{"formula": "monoclinic Fe(OH)Cl", "sg": "P2_1/c", "xc": "r²SCAN+U+rVV10", "T_N [K]": 13, "magnetic transition temperature (MFA) [K]": 19, "Weiss temperature θ_W [K]": -8.3, "magnon band width [meV]": 3.6, "fastest spin-wave speed [km s⁻¹]": 0.81, "lowest magnon velocity [km s⁻¹]": 0.45}
{"formula": "monoclinic Ca2ScWO6", "sg": "C2/m", "xc": "r²SCAN+U", "T_N [K]": 24, "magnetic transition temperature (MFA) [K]": 63, "Weiss temperature θ_W [K]": -65, "magnon band width [meV]": 33, "fastest spin-wave speed [km s⁻¹]": 23}
{"formula": "monoclinic LiCrF4", "sg": "P2_1/c", "xc": "r²SCAN+U", "T_N [K]": 3.2, "magnetic transition temperature (MFA) [K]": 6.5, "Weiss temperature θ_W [K]": -6.3}
{"formula": "triclinic Pb2V3O9", "sg": "P1", "xc": "r²SCAN+U", "T_N [K]": 3.7, "magnetic transition temperature (MFA) [K]": 6.8, "Weiss temperature θ_W [K]": -0.28, "magnon band width [meV]": 5.2, "fastest spin-wave speed [km s⁻¹]": 1.8, "lowest magnon velocity [km s⁻¹]": 0.37}
{"formula": "triclinic RbMnAs2O7", "sg": "P-1", "xc": "r²SCAN+U", "T_N [K]": 30, "magnetic transition temperature (MFA) [K]": 41, "Weiss temperature θ_W [K]": 4.6, "magnon band width [meV]": 8.3, "fastest spin-wave speed [km s⁻¹]": 2.1, "lowest magnon velocity [km s⁻¹]": 1.2}
{"formula": "orthorhombic vanadium monoxide", "sg": "Pmmn", "xc": "r2SCAN meta-GGA", "T_N [K]": 777, "magnetic transition temperature (MFA) [K]": 1220, "Weiss temperature θ_W [K]": -1820, "magnon band width [meV]": 278, "fastest spin-wave speed [km s⁻¹]": 75}
{"formula": "tetragonal Cs3MnH5", "sg": "I4/mcm", "xc": "r2SCAN meta-GGA", "T_N [K]": 9.2, "magnetic transition temperature (MFA) [K]": 14, "Weiss temperature θ_W [K]": -37, "magnon band width [meV]": 1.9, "fastest spin-wave speed [km s⁻¹]": 1.2}
{"formula": "MnSiF6", "sg": "R-3", "xc": "r²SCAN+U", "T_N [K]": 1.2, "magnetic transition temperature (MFA) [K]": 1.8, "Weiss temperature θ_W [K]": -2.0, "magnon band width [meV]": 0.20, "fastest spin-wave speed [km s⁻¹]": 0.13, "lowest magnon velocity [km s⁻¹]": 0.05}
{"formula": "orthorhombic AuCrSnS3", "sg": "Cmcm", "xc": "r2SCAN meta-GGA", "T_N [K]": 76, "magnetic transition temperature (MFA) [K]": 159, "Weiss temperature θ_W [K]": 109, "magnon band width [meV]": 51, "lowest magnon velocity [km s⁻¹]": 2.2}
{"formula": "LiGa4VO8", "sg": "C2/m", "xc": "r²SCAN+U", "T_N [K]": 9.0, "magnetic transition temperature (MFA) [K]": 12, "Weiss temperature θ_W [K]": -11, "magnon band width [meV]": 3.2, "fastest spin-wave speed [km s⁻¹]": 1.9, "lowest magnon velocity [km s⁻¹]": 1.2}
{"formula": "V2O3", "sg": "P-1", "experimental value": "V2O3 (R-3c): Néel temperature = 155 K (coincides with the structural and semiconductor-metal transition); V2O3 (phase not stated): Curie-Weiss temperature = -600 K (metallic phase above 168 K, magnetic susceptibility)", "xc": "r²SCAN+U", "T_N [K]": 115, "magnetic transition temperature (MFA) [K]": 193, "Weiss temperature θ_W [K]": 13, "magnon band width [meV]": 72, "fastest spin-wave speed [km s⁻¹]": 6.8, "lowest magnon velocity [km s⁻¹]": 1.3}
{"formula": "tetragonal Sr2NiTeO6", "sg": "I4/m", "experimental value": "Sr2NiTeO6 (monoclinic double perovskite, C2/m): Néel temperature = 35 K (powder); Sr2NiTeO6 (phase not stated): Curie-Weiss temperature = -210 K (nanostructure, nanocrystalline sample, magnetic susceptibility)", "xc": "r²SCAN+U", "T_N [K]": 40, "magnetic transition temperature (MFA) [K]": 59, "Weiss temperature θ_W [K]": -105, "magnon band width [meV]": 22, "fastest spin-wave speed [km s⁻¹]": 13, "lowest magnon velocity [km s⁻¹]": 6.1}
{"formula": "tetragonal Cs4RhO5", "sg": "I4", "xc": "r2SCAN meta-GGA", "T_N [K]": 6.9, "magnetic transition temperature (MFA) [K]": 9.2, "Weiss temperature θ_W [K]": -11, "magnon band width [meV]": 1.7, "fastest spin-wave speed [km s⁻¹]": 1.1, "lowest magnon velocity [km s⁻¹]": 0.76}
{"formula": "tetragonal Rb2TcBr2Cl4", "sg": "I4/mmm", "xc": "r²SCAN+rVV10", "T_N [K]": 25, "magnetic transition temperature (MFA) [K]": 36, "Weiss temperature θ_W [K]": -63, "magnon band width [meV]": 8.5, "fastest spin-wave speed [km s⁻¹]": 6.5, "lowest magnon velocity [km s⁻¹]": 3.1}
{"formula": "Ni2FeGeO6", "sg": "P1", "xc": "r²SCAN+U", "T_N [K]": 103, "magnetic transition temperature (MFA) [K]": 168, "Weiss temperature θ_W [K]": 4.8, "magnon band width [meV]": 131, "fastest spin-wave speed [km s⁻¹]": 4.0, "lowest magnon velocity [km s⁻¹]": 2.9}
{"formula": "orthorhombic NiUO4", "sg": "Imma", "xc": "r²SCAN+U", "T_N [K]": 14, "magnetic transition temperature (MFA) [K]": 19, "Weiss temperature θ_W [K]": -4.7, "magnon band width [meV]": 6.5, "fastest spin-wave speed [km s⁻¹]": 2.5, "lowest magnon velocity [km s⁻¹]": 1.3}